Simulation summary

(0001)-oriented Pd3Zn2Al2 surface (R-3m), d_slab = 6.8 Å
functional: PBEsol
calculated Eg: 0.00 eV

Na3GaI4 (I4/mmm), (100) surface, 12.8 Å film
functional: r2SCAN
E_surf: 0.12 J/m²

La2TiN2TeS (I4mm)
functional: HSE06
density: 6.117 g/cm3
average nearest-neighbor distance ⟨dNN⟩: 2.445 Å
mean nearest-neighbour distance of S: 2.414 Å
mean nearest-neighbour distance of Te: 3.207 Å

rubidium silver bismuth chloride (Rb2AgBiCl6) (I4/m), substitutional Se impurity at the Cl site (SeCl) (4-fold site), 1 out of 18
functional: LDA
remark: doubtful: it includes the strain energy of another functional's geometry
ΔE_sub: 2.44 eV

cobalt sulfarsenide (CoAsS) (Pmn2_1), (010) face, d_slab = 18.1 Å
functional: PBEsol
calculated Eg: 0.00 eV
experimental value: bulk CoAsS (cobaltite, Pca21): band gap 0.75 eV (298 K)

W3FeS4 (P-1)
functional: MACE-MPA-0 (machine-learned potential)
volume: 16.6 Å^3/atom

Ti3Zr2C2N3 (C2/m), Hf substituting for Zr, 16.7% Hf
functional: PBEsol
N(E) within ~0.4 eV of EF: 0.313 states/eV per atom

NbAu2 (P6/mmm), substitutional Ni impurity at the Au site (NiAu), 1 out of 18
functional: PBEsol+DMFT
long-time d-shell moment in the paramagnet (maximum over sites): 0.101 μ_B
largest instantaneous d-shell magnetic moment: 1.777 μ_B

Ru2IrNiAl4 (R-3m), neutral Ir vacancy (VIr), 32 atoms per supercell
functional: r2SCAN
N(E) within ~0.4 eV of EF: 0.213 states/eV per atom

InAu3Sn3 (R-3)
functional: PBEsol
formation enthalpy: -0.11 eV per atom

indium(III) sulfide (In2S3) (P2_1/m), (010) face, d_slab = 13.6 Å
functional: r2SCAN
CBM depth below vacuum: 4.38 eV

Ca3TlN (Pm-3m), neutral N vacancy (VN), 40 atoms per supercell
functional: MVS
N(E) within ~0.4 eV of EF: 0.602 states/eV per atom

FeSi-type cobalt monosilicide, substitutional Al impurity at the Co site (AlCo), with 3.12% aluminum
functional: PBEsol
calculated gap between the highest occupied and lowest unoccupied levels: 0.000 eV

PtNi5Al6 (Cmmm)
functional: HSE06
N(E) within ~0.4 eV of EF: 0.307 states/eV per atom

Mg3Au4Sn (Im-3m), Sb substituting for Sn, 1 in 4
functional: r2SCAN+SOC
N(E) within ~0.4 eV of EF: 0.273 states/eV per atom

Mg3Be3NiO8 (C2/m)
functional: MACE-MPA-0+D3(BJ) (machine-learned potential)
volume: 8.4 Å^3/atom